Computed values

We ran PBE0-D3(BJ)//ωB97X-D3(BJ) on the gas-phase protolysis MoF6 + H2O2 → Mo(OOH)F5 + HF (remark: the same calculation in ωB97M-V missed its lab check on transition metals' reaction enthalpies) and found that its reaction enthalpy at 298 K is -6.6 kJ/mol.

When the gas-phase reaction BH2(NEtMe) → BH2(NHMe) + C2H4 is calculated with CCSD(T)//PBE0-D3(BJ) (remark: not checked against measurements), the activation enthalpy at 298 K (one step) is 370.5 kJ/mol.

We ran rev-vdW-DF2 on the band of the Si-H stretch of SiH bonded to three Si (4 modes per cell) at the reacting site after the step Si-H* + MoCl5 → Si-MoCl4* + HCl on hydrogen-terminated silicon (100)-(2×1) with one hydrogen atom at each end of every dimer (computational cell 1.2 nm² in area) (remark: the product may have lower forms) and found that its harmonic wavenumber (intensity-weighted mean) is 2106 cm-1.

When gaseous Cu(allyl)2 (name: bis(allyl)copper) is calculated with ωB97X-D3(BJ), the shortest Cu-C distance (center to ligand) is 2.044 Å, the longest Cu-C distance (center to ligand) is 2.368 Å and the allyl-Cu-allyl angle is 165 degrees.

When CH3CHCHC adsorbed on Si-terminated Mo3Si(110) is calculated with rev-vdW-DF2, the net Bader charge on the adsorbate is -1.83 e, the work function change on adsorption (one adsorbate per 1.35 nm²) is -0.24 eV and the highest harmonic wavenumber of the adsorbate is 2995 cm-1.

When zinc blende Ga₀.₇₅Sc₀.₂₅N doped with 8.33% B on the cation sites (fully relaxed, single Ga₃₂Sc₁₂B₄N₄₈ SQS) is calculated with r²SCAN (remark: not checked against measurements), the lattice constant a is 4.540 Å.

We ran PBE0-D3(BJ) on gaseous GeMe4 and found that its Ge-C distance (centre to ligand) is 1.952 Å, its intrinsic atomic orbital charge on the central Ge is 1.03 e and its Bader charge on the central Ge is 1.61 e.

We ran r²SCAN+rVV10 on a 2-atom Ru cluster on bare bixbyite In2O3(111) (best structure found, including reacted configurations) (remark: it reacts with the surface, and a lower structure may well be missing) and found that its shortest Ru-Ru distance within the cluster is 2.69 Å, its shortest distance to a surface O atom is 1.80 Å, its net Bader charge on the cluster is 1.19 e, its net Hirshfeld spin moment on the cluster is 0.9 μB and its adhesion energy against the free cluster frozen in this shape (positive if bound) is 6.13 eV.

When Mo(CO)6 adsorbed on a full inhibitor layer of HCOOH (bound by HCOOH + OH* → CHO2* + H2O; 4.5 per nm²) on amorphous Al2O3 with 7.2 OH per nm² (1.11 nm² cell, gas at 10 Pa) is calculated with transition-state theory on ωB97M-V//r²SCAN+rVV10 (remark: not checked against measurements; one patch of a glass that a learned potential made; the slab has a lower form; with estimated vibrations), the log10 of the equilibrium fractional coverage by the intact molecule, ignoring reactions (250 °C) is -7.1.

We ran r²SCAN+rVV10 on initially bare (110)-oriented rutile SnO₂ after replacement of 1.6 × 10¹⁴ O atoms/cm² with 2 Cl per atom removed (periodic surface cell, 1.29 nm² in area) (remark: sensitive to the slab's thickness) and found that its number of broken back bonds in the cell is 0.0.

When La3HfBi5 (P63/mcm) (r2SCAN structure) is calculated with PBEsol + Boltzmann transport with a constant mean free path (remark: not checked against measurements; without dispersion, so weakly bound layers or chains may lie too far apart), the transverse orbital magnetoresistance Δρ/ρ (averaged over three axes, with field times mean free path at 100 T nm) is 3.6 %, the transverse orbital magnetoresistance Δρ/ρ (averaged over three axes, with field times mean free path at 1000 T nm) is 48 %, the longitudinal orbital magnetoresistance Δρ/ρ (averaged over three axes, with field times mean free path at 100 T nm) is 2.5 % and the longitudinal orbital magnetoresistance Δρ/ρ (averaged over three axes, with field times mean free path at 1000 T nm) is 25 %.

We ran ωB97M-V//PBE0-D3(BJ) on the gas-phase reaction Ni(acac)2 → Ni(acac) + acac (acac: acetylacetonate) (remark: not checked against measurements; spin-contaminated; a ground state's spin is unsure) and found that its reaction enthalpy at 298 K is 362.6 kJ/mol.